Simulation summary

According to r2SCAN meta-GGA, the (11-20) surface of CsPbTlCl6 (space group P312) (10.8 Å film) has a theoretical band gap E_g of 2.57 eV.
According to DFT (PBEsol), a (001) film of TiTa2W8 (about 14 Å thick (on the ordered crystal's own axes), with Nb for the outermost W) has a theoretical band gap E_g of 0.00 eV.
According to HSE06 hybrid DFT, cubic Au1 P1 Sr1 (001) (space group P213) (9.8-Å-thick slab) has a mean NN distance of 2.587 Å, a separation of the film's two opposite outermost atomic planes of 9.252 Å and a minimum interatomic distance of 2.330 Å.
According to r2SCAN meta-GGA, Ru substituting for Fe (site 8 of 8) in Fe8Co5Ni3 (space group P4mm) (6.25% Ru) has a density of states within about 0.4 eV of the Fermi energy of 0.762 states/eV per atom, a spin polarization near E_F of -64.71 %, a total spin magnetic moment of the cell of 69.73 μB and a largest atomic spin magnetic moment of 3.180 μB.